Simulation summary

With r²SCAN, we obtain for Na5Dy4Si4O16F (space group I-4) a shortest Si–O bond length of 1.62 Å, a shortest Dy–O bond length of 2.26 Å, a shortest Na–O bond length of 2.33 Å and a shortest Dy–F bond length of 2.49 Å.